monoclinic ZrO₂ (P2₁/c, monoclinic), Ca(Zr)–Si(Zr) pair, charge -1, spin 1/2, about C1 symmetry, nucleus: Zr with 7 O at 2.07 to 2.28 Å, 2.18 Å from the atom with the most spin / DD-PBE0 on HSE06 geometries (remark: this charge is never the stable one) / CQ(⁹¹Zr) 13.5 MHz / Voronoi atomic spin population ρ 0.000 electrons
HfZrO₄ (Pc, monoclinic), La(Hf)–Ta(Hf) pair, polar orthorhombic phase, Hf and Zr in alternate (001) planes, charge -1, spin 1/2, about C1 symmetry, nucleus: Zr with 7 O at 2.04 to 2.26 Å, 3.45 Å from the atom with the most spin / r2SCAN on HSE06 geometries (remark: not checked against measurements; the sign means little, as η is near 1) / CQ(⁹¹Zr) 18.9 MHz